HSE06+D3 gives Hg₃Br₂ in Fdd2 a highest Γ-point phonon frequency without LO–TO splitting (HSE06) of 205 1/cm, an absolute Raman efficiency of the dominant line above 50 cm⁻¹ at the HSE06 level of 7533.1 10⁻⁹ per cm and steradian, an area of the most intense Raman band as a percentage of the total spectral area (HSE06) of 58 %, a HSE06 Raman efficiency summed over all non-longitudinal modes above 50 cm⁻¹ of 13088.3 10⁻⁹ per cm and steradian and a dominant Raman peak frequency from the HSE06 hybrid functional of 97 1/cm.
HSE06 predicts that AgMg2InS4 in Cm has a highest Γ-point phonon frequency without LO–TO splitting (HSE06) of 377 1/cm, a HSE06 integrated intensity of the strongest infrared band of 447 km/mol per formula unit, a volume-normalised total infrared band strength at the HSE06 level of 13.62 km/mol per Å³, a fraction of the total IR intensity in the strongest line (HSE06) of 17 % and a strongest IR-active phonon frequency from the HSE06 hybrid functional of 280 1/cm.